Computed values

aluminum nitride, point defect N(i), net spin 0 μB at charge +3 and 1 μB at charge +2 by r2SCAN (remark: one charge would lose its carrier to a band; such values missed their lab check) -> energy released on relaxing charge state +3 from the equilibrium geometry of charge state +2 to its own 0.73 eV, energy released on relaxing charge state +2 from the equilibrium geometry of charge state +3 to its own 1.51 eV
3C-silicon carbide, point defect Mg(Si), 3C polytype, charge -1, spin 1/2, about C3v symmetry, nucleus: Mg with 4 C at 2.06 to 2.20 Å, part of the defect, 2.2 Å from the atom with the most spin by PBEsol on HSE06 geometries (remark: the isotropic part lacks core polarization) -> isotropic hyperfine constant a(²⁵Mg) 2.49 MHz, b(²⁵Mg) = (A∥ − a)/2 -2.66 MHz
reaction HfCpCl3* → HfCpCl2* + Cl* on Si-terminated HfSi(210) (axes b < c < a) by r2SCAN+rVV10//rev-vdW-DF2 (remark: this method puts whole depositions too far uphill) -> reaction energy for separately adsorbed reactants and products -0.36 eV
amorphous indium gallium zinc oxide with an atomic ratio of In:Ga:Zn = 5:1:3, O atom (bonded to 2 In and 2 Zn; 2.65 Å from the defect) at interstitial H (charge -1; as H on metal; nearest metals In at 2.0 Å, In at 2.0 Å, Zn at 2.6 Å, Zn at 3.0 Å and Ga at 3.2 Å) by HSE06 on r2SCAN geometries (remark: such values missed their lab check; a learned potential made the glass; usually not the lowest form at this charge) -> ¹⁷O NMR quadrupolar coupling parameter C_Q -0.85 MHz
the reaction CHC(O)CC(CH)O* → CHC(O)CCO* + CH* on Ir(100) by harmonic transition-state theory on RPBE//rev-vdW-DF2 -> decadic logarithm of the forward rate coefficient in s⁻¹ at 200 °C 4.9, decadic logarithm of the forward rate coefficient in s⁻¹ at 300 °C 6.5, decadic logarithm of the forward rate coefficient in s⁻¹ at 400 °C 7.5, common logarithm of the rate constant of the back reaction in s⁻¹ per site, at 300 °C and unit coverages 3.9
amorphous InGaZnO4 with 6.9 OH per nm², band of the bend of OH bonded to Ga (the higher in wavenumber of 2 such; one mode per cell) at the reacting site after the step O-H* + O-AlMe2* → (O)2AlMe* + CH4 (earlier: AlMe3 monomer binds at O-H and loses Me as CH4), 1.2 nm² cell by r2SCAN+rVV10 (remark: such values missed their lab check in r2SCAN+rVV10; one small patch, and a learned potential made the glass; noisy force constants; the product may have lower forms) -> vibrational frequency in the harmonic approximation 979 cm^-1, harmonic frequency ω of the deuterated analog (D for H) 729 cm^-1
initially bare Ge(100), with buckled dimers (p(2×2)), then modified (added F: 1.6 per nm²), recoil ejection of GeF from the surface, kick along the outward normal to the group GeF as a whole, which has 3 Ge-Ge bonds to the surface and whose Ge lies 1.68 Å below the highest atom, 1.28 nm² cell at 0 K, one trajectory after a recoil of 5.713 eV by r2SCAN molecular dynamics -> GeF displacement along the outward normal at t = 176.94 fs 3.53 angstrom, GeF displacement along the outward normal at t = 225.97 fs 4.02 angstrom
the reaction SiH3Cl* → SiH3* + Cl* on Si-terminated NbSi2(10-12) precovered with 7.8 CH3O per nm², 1.53 nm² cell by rev-vdW-DF2 (remark: this method missed its lab check on clean surfaces' barriers; the saddle has no imaginary mode on a rigid slab; the surface itself rearranges; the layer rearranges into a higher form than its reference, and a lower one may exist; the barrier may be too low, as DFT didn't follow the whole path; it binds differently on the clean surface) -> ΔE_a,app (covered − clean), with gas-phase reference states 2.34 eV
transition state of the gas-phase abstraction Sb(N(CH3)2)3 + NH2 → Sb(CH3NCH2)(N(CH3)2)2 + NH3, doublet path by ωB97X-D3(BJ) -> unsigned imaginary frequency ν_i 866 cm^-1, Hirshfeld partial charge summed over the first reactant's atoms 0.10 e, integrated spin density on the atoms of reactant 1 0.39
zincblende boron nitride, substitutional vanadium on the boron site, charge +1, spin 1/2, about D2d symmetry, nucleus: B with 4 N at 1.55 to 1.56 Å, 5.13 Å from the atom with the most spin, mean of 8 alike by HSE06 (remark: in a test radical the isotropic part was over 25% off the all-electron value) -> isotropic component of the boron-11 hyperfine interaction 0.33 MHz, b(¹¹B) (A∥ = a + 2b) 0.17 MHz
gaseous GaF(NH2), name: amidofluorogallium by binary-encounter-Bethe (BEB) theory on Hartree-Fock orbitals with an ωB97M-V threshold (remark: this method missed its lab check) -> peak total electron-impact ionisation cross-section 6.18 Å²
low-cristobalite SiO2 (101) facet carrying trimethylsilyloxy groups at 2.4/nm² and OH at 2.4/nm², Mo atom (in a molecule with no bond to the surface; bonded to 4 N) of intact adsorbed Mo(NtBu)2(NMe2)2, coverage 0.61 per nm² by r2SCAN on r2SCAN+rVV10 geometries (remark: one of several forms of this termination) -> ground-state Bader charge of Mo 2.22 e, Bader charge of Mo with the core hole (hole charge included) 1.87 e, screening electrons gained by the adsorbate with the core hole (Bader count, which overstates charge transfer) 0.06